[MACE-MPA-0 (machine-learned potential)] Ag4 Pd5 Pt1 in P4/mmm, neutral Pt antisite on the Ag site (site 2 of 2), 40-atom cell, μi = μi(pure element): defect formation energy = 0.1 eV
[r2SCAN+SOC] Ir1 Sc3 Te2 Y3 in P31m, neutral N interstitial, 27-atom cell, μi = μi(pure element) (remark: doubtful: it includes the strain energy of another functional's geometry): defect formation energy = -2.8 eV
[MACE-MPA-0 (machine-learned potential)] PtAl4Si in R-3m, neutral Pt vacancy, 24-atom cell, from the pure elements: defect formation energy = 4.0 eV
[HSE06 hybrid DFT] Ag1 Cl6 Pd1 Tl2 in Fm-3m, neutral vacant Tl site, 40-atom cell, μi = μi(pure element) (remark: doubtful: it includes the strain energy of another functional's geometry): defect formation energy = 1.8 eV
[PET-OMAD-S (machine-learned potential)] La4 N2 Sb1 in P21/m, neutral vacant La site (16-fold site), 28-atom cell, μi = μi(pure element): defect formation energy = 1.5 eV
[r2SCAN meta-GGA] Pt3 S5 Te1, neutral vacant S site (site 3 of 5) in a sheet, 27-atom cell, μi = μi(pure element): defect formation energy = 2.1 eV
[DFT (PBEsol)] F6 Rb3 Rh1 in P-1, neutral vacant F site (site 1 of 3), 30-atom cell, μi = μi(pure element): defect formation energy = 4.3 eV
[HSE06 hybrid DFT] Mo2 Se8 V1 W1 in Pmm2, neutral Mo interstitial, 24-atom cell, μi = μi(pure element) (remark: doubtful: it includes the strain energy of another functional's geometry): defect formation energy = 1.3 eV
[r2SCAN+SOC] As3 Nb4 P3 Ta2 in Imm2, neutral vacant As site (site 1 of 3), 48-atom cell, μi = μi(pure element) (remark: doubtful: it includes the strain energy of another functional's geometry): defect formation energy = 4.1 eV
[DFT (PBEsol)] La4 Ni3 Sb8 in Fmm2, neutral vacant Ni site (site 1 of 2), 30-atom cell, μi = μi(pure element): defect formation energy = 0.6 eV
[r2SCAN meta-GGA] Ge2 In1 O7 Sc1 in C2, neutral vacant O site (site 1 of 4), 33-atom cell, μi = μi(pure element): defect formation energy = 3.8 eV
[SevenNet-0 (machine-learned potential)] Ba2 Ge1 Te5 in Cm, neutral vacant Ge site, 32-atom cell, μi = μi(pure element): defect formation energy = 0.6 eV
[DFT (PBEsol)] Ba7 O1 Sb4 in C2/m, neutral vacant Sb site (8-fold site), 36-atom cell, μi = μi(pure element): defect formation energy = 3.3 eV
[DFT (PBEsol)] PtAs in P-3m1, neutral As vacancy, 36-atom cell, As-rich: defect formation energy = 2.8 eV
[r2SCAN+SOC] La2PtPd5 in Pbam, neutral La-on-Pd antisite (site 3 of 3), 32-atom cell, from the pure elements (remark: doubtful: it includes the strain energy of another functional's geometry): defect formation energy = 0.9 eV
[HSE06 hybrid DFT] Co1 Pt3 Si4 Ti4 in Pm, neutral vacant Ti site (next to 1 Co, 5 Pt, 5 Si and 4 Ti), 24-atom cell, μi = μi(pure element) (remark: doubtful: it includes the strain energy of another functional's geometry): defect formation energy = 3.6 eV
[DFT (PBEsol)] W2Mo3S6Se4 in Cm, neutral Mo vacancy (site 1 of 3), 30-atom cell, from the pure elements (remark: doubtful: it includes the strain energy of another functional's geometry): defect formation energy = 6.3 eV
[HSE06 hybrid DFT] Al1 As1 In3 P3 in Pmm2, neutral vacant As site, 32-atom cell, μi = μi(pure element) (remark: doubtful: it includes the strain energy of another functional's geometry): defect formation energy = 2.8 eV
[HSE06 hybrid DFT] Ag3 Se8 Sn1 Y3 in R-3m, neutral Y antisite on the Ag site, 30-atom cell, μi = μi(pure element) (remark: doubtful: it includes the strain energy of another functional's geometry): defect formation energy = -4.4 eV
[r2SCAN meta-GGA] Cd1 Hg1 Se4 Zn2 in P1, neutral vacant Se site (next to 1 Hg and 3 Zn), 32-atom cell, μi = μi(pure element): defect formation energy = 2.1 eV
[HSE06 hybrid DFT] Be17Zr2 in R-3m, neutral Be vacancy (12-fold site), 38-atom cell, Be-rich (remark: doubtful: it includes the strain energy of another functional's geometry): defect formation energy = 2.1 eV
[MACE-MPA-0 (machine-learned potential)] Ga3Al5As8 in Cm, neutral As vacancy (site 6 of 6), 32-atom cell, from the pure elements: defect formation energy = 3.2 eV
[rVV10] In1 S2 Sb3 Te4 in P1, neutral vacant Sb site (site 2 of 3), 30-atom cell, μi = μi(pure element): defect formation energy = 1.5 eV
[BEEF-vdW] Ca1 Nb1 O6 Sr2 in P21/c, neutral vacant Nb site, 40-atom cell, μi = μi(pure element) (remark: doubtful: it includes the strain energy of another functional's geometry): defect formation energy = 11.5 eV